Simulation summary

Compound, Symmetry, Method, Result, measured
MnPt2AsF3, Imma, r²SCAN+rVV10, largest atomic moment 3.45 μB; magnetisation 0.00 T; size of the spin polarisation at Fermi level 0.00 %; lead of parallel spins over the best other order -18 meV per magnetic atom, -
spinel Sn3N4, -, r2SCAN, density 7.42 g/cm³; energy above competing phases 89 meV/atom; cohesive energy 4.05 eV/atom, "density 7.42 g/cm³ (γ, spinel)"
monoclinic AuSn2SiAs3, Pc, r²SCAN+rVV10, formation energy 0.0 eV/atom, -
orthorhombic FeMoF6, Imma, r²SCAN+U, twist of the spin spiral 256 ° per nm; period of the spin spiral 14 Å; angle from collinear of the spiral's nearest spins that turn 85 °, -